DFT results

Within DFT-r2SCAN, tetragonal Ba2NdCu2NbO8 (P4/mmm) is found to have a valence-band hole effective mass within the ab plane of 0.44 m_0.
Pb3V2O8 (R-3m) was studied in DFT-r2SCAN, where its valence-band hole effective mass within the ab plane equals 1.6 m_0 and its hole eff. mass (c direction) equals 3.4 m_0.